[r²SCAN on HSE06 geometries] BN (space group F-43m), Mg on B's site, charge +1, spin 1, about C3v symmetry (remark: probably depends on the cell's size): net spin on all the B atoms = -0.04 electrons, net spin on all the Mg atoms = 0.04 electrons, net spin on all the N atoms = 2.01 electrons